DFT results

O on Se's site in free-standing monolayer WSe2 (2H) under 4% biaxial tension was studied in hybrid DFT (HSE06) (remark: not checked against measurements), where its formation energy when neutral (from O2 gas and solid Se) equals -0.72 eV.

Within r2SCAN+rVV10, Pt-for-S substitution in a freestanding 2H-phase MoS2 monolayer (remark: not checked against measurements) is found to have a formation energy when neutral (from fcc Pt and α-S) of 3.28 eV.